SCAN run on BFe [P-6m2, No. 187], +1.5% biaxial strain in the (11-20) plane finished: calculated bandgap energy = 0.00 eV [measured: unstrained BFe (Pnma): band gap 0 eV (a metal, no gap)]
HSEsol run on AsBi2K4PSr4 [I4mm, No. 107] finished: calculated E_g (direct) = 1.321 eV
r2SCAN run on Ge3In2O12Rb2Si [P1, No. 1], on the lattice of K2In2SiGe3O12 finished: softest optical mode frequency at q = 0 (negative if unstable) = 60.13 cm^-1, relative permittivity ε_r (electronic contribution, averaged over directions) = 3.239, mean long-wavelength refractive index = 1.800
r2SCAN+D3(BJ) run on GaMg2N4P [Pmn2_1, No. 31], +1.6% biaxial strain in the (001) plane (remark: without LO-TO splitting) finished: top zone-centre optical mode = 938 cm^-1
PBEsol+U run on CdMgS4Zn2 [R3m, No. 160] finished: CBM effective mass = 0.18 m0
HSE06 run on ScSiY [P4/nmm, No. 129] (remark: without LO-TO splitting) finished: top zone-centre optical mode = 277 cm^-1
PBEsol run on Cd7S4Se2Te [Cm, No. 8] finished: softest optical mode frequency at q = 0 (negative if unstable) = 25.83 cm^-1
rMS-RPBEl run on O8P2SrZr [C2/m, No. 12] finished: formation energy = -2.74 eV atom⁻¹
r2SCAN-L run on I4K2Se [I4/mmm, No. 139] finished: directional harmonic mean hole mass ⟨1/m_h*⟩⁻¹ = 3.179 m0
LDA run on Bi2SrZn2 [P-3m1, No. 164] finished: atomic volume = 27.3 Å3/atom
HSE06 run on AlInZn2 [P4/mmm, No. 123] (remark: doubtful) finished: average Fermi velocity = 12.09 10⁵ m/s
PET-MAD-S 1.6 (machine-learned potential) run on HfMgPtRu [F-43m, No. 216] finished: longitudinal wave velocity of the polycrystalline aggregate = 4.328 km/s, transverse acoustic velocity v_T in polycrystalline form = 2.204 km/s, Θ_D (elastic) = 290.9 K
HSE06 run on InN5Sc2Y2 [Immm, No. 71] finished: calculated bandgap energy = 1.64 eV
r2SCAN run on CuZnScSe3 [Cm] (remark: doubtful) finished: directional harmonic mean hole mass ⟨1/m_h*⟩⁻¹ = 0.983 m0
r2SCAN run on Ge2Ni2PdV [P4mm, No. 99], at 10 GPa finished: softest optical mode frequency at q = 0 (negative if unstable) = 106.6 cm^-1
r2SCAN run on Au2GeMgS4 [I-4, No. 82] finished: calculated bandgap energy = 0.65 eV
r2SCAN run on Na2AuCoO4 [Cm], -0.75% biaxial strain in the (100) plane finished: atomic volume = 13.6 Å3/atom
LDA run on HfPd6Sn [Fm-3m, No. 225] finished: atomic volume = 15.2 Å3/atom
r2SCAN run on HgAt [F-43m], on the lattice of AgAt (remark: without LO-TO splitting) finished: top zone-centre optical mode = 100 cm^-1
r2SCAN run on Ba2Nb2O7 [C2/m, No. 12] finished: static dielectric constant = 8.0
HSE06 run on Hf5Zn [P-62m, No. 189] finished: atomic volume = 21.5 Å3/atom
rVV10 run on BaO3Sn [C2/m, No. 12], on the lattice of PbSnO3 finished: softest optical mode frequency at q = 0 (negative if unstable) = 56.48 cm^-1
PBEsol run on I4InLi2Na [P2/m, No. 10] (remark: without LO-TO splitting) finished: top zone-centre optical mode = 228 cm^-1
HSE06 run on RhRu3Sn8 [P422, No. 89], +2% biaxial strain in the (100) plane (remark: without LO-TO splitting) finished: top zone-centre optical mode = 229 cm^-1
PBEsol run on LaIr3Cu2 [P6/mmm] finished: softest optical mode frequency at q = 0 (negative if unstable) = 58.50 cm^-1, phonon resistivity ρ_ph perpendicular to c at room temperature = 43.60 μΩ-cm, phonon resistivity ρ_ph parallel to c at room temperature = 36.01 μΩ-cm, λ_ep = 0.404, mean free path l_e of conduction electrons at room temperature = 4.060 nm
LDA run on BeLi2SiTe4 [I-4] (remark: doubtful: it includes the strain energy of another functional's geometry) finished: formation energy = -0.48 eV atom⁻¹
PBEsol+SOC run on Ge2Ta [P4/nmm, No. 129] (remark: doubtful: it includes the strain energy of another functional's geometry) finished: total energy with respect to the P6222 structure = 106.6 meV/atom
PBEsol run on CsF6RbSe [P3m1, No. 156] finished: incompressibility = 20 GPa
PBEsol run on Mn2Co4Al3In3 [I4/mmm] (remark: doubtful: two programs disagree under PBEsol) finished: magnetic moment per atom = 0.42 μB per atom
r2SCAN run on AgBaFSe [P4/nmm, No. 129], +3% uniaxial strain along [100] finished: softest optical mode frequency at q = 0 (negative if unstable) = 44.34 cm^-1
PBEsol run on AlLiS4Sn [I-4, No. 82] finished: G_VRH = 15.28 GPa, polycrystalline Young's modulus (Hill) = 38.65 GPa, c11 = 40.28 GPa, c12 = 12.45 GPa, c13 = 26.41 GPa
PBEsol run on InMoTi2 [P4/mmm, No. 123] finished: c13 = 101.3 GPa, c33 = 176.4 GPa, c44 = 56.40 GPa, directionally averaged bare plasma frequency = 3.834 eV, Drude plasma frequency for light polarized in the basal plane = 4.000 eV, c-axis Drude plasma frequency = 3.478 eV